Simulation summary

Q: What does r²SCAN give for a (001) slab of Al$_{7}$CuLa$_{2}$ in P4mm (top layer a half-occupied layer of La, then Al, 2 Al and Cu)?
A: The workfunction is 2.9 eV.

Task: estimate the r²SCAN result for a (001) slab of Ti3P-type La$_{3}$Ge in P4$_{2}$/n (top layer La, then Ge (out of LaGe) and 2 La).
Answer: workfunction 2.9 eV

Task: estimate the r²SCAN result for a (100) slab of AgMg$_{2}$Sr in Cmcm (top layer AgMg2Sr, then AgMg2Sr).
Answer: workfunction 3.1 eV

Q: What does r²SCAN give for a (100) slab of GaIrRuHf in F$\bar{4}$3m (top layer HfGa, then RuIr)?
A: The workfunction is 3.8 eV.

Q: What does r2SCAN+rVV10 give for a (100) slab of rock-salt LaP in Fm$\bar{3}$m (top layer LaP, then LaP)?
A: The workfunction is 3.8 eV.

Task: estimate the r²SCAN result for a (001) slab of monoclinic MnBiO$_{3}$ in C2/c (top layer O, then Mn).
Answer: workfunction 5.5 eV

Task: estimate the r²SCAN result for a (110) slab of C15 Mg$_{2}$Gd (top layer Mg, then GdMg).
Answer: workfunction 3.5 eV

Task: estimate the r²SCAN result for a (100) slab of Al$_{3}$CuNi$_{2}$ in P4/mmm (top layer a half-occupied layer of Al, then Ni$_{2}$Cu).
Answer: workfunction 4.2 eV

Q: What does r²SCAN give for a (110) slab of Ga$_{3}$Ca$_{5}$ in I4/mcm (top layer 2 Ca, then Ca$_{2}$Ga$_{2}$)?
A: The workfunction is 2.9 eV.

Task: estimate the r²SCAN result for a (001) slab of GaZn$_{2}$Rh$_{4}$Zr in P4/mmm (top layer a half-occupied layer of ZnGa, then 2 Rh).
Answer: workfunction 4.4 eV

Q: What does r²SCAN give for a (10$\bar{1}$1) slab of AgLi$_{2}$Ge in R$\bar{3}$m (top layer a half-occupied layer of Li, then Li, Ag and Ge)?
A: The workfunction is 3.5 eV.

Q: What does r²SCAN give for a (101) slab of Mn$_{8}$N in I4/mmm (top layer a half-occupied layer of N, then 3 Mn)?
A: The workfunction is 4.2 eV.